With PBEsol, we obtain for perovskite BaTiO3 with 3 Ca for Ba in 8 formula units (one quasi-random cell, stress-free) (remark: not checked against measurements; the perovskite cell's tilts and polarity may come from its cation order) an E − 0.625 E(perovskite BaTiO₃) − 0.375 E(perovskite CaTiO₃) of 129.6 meV per formula unit.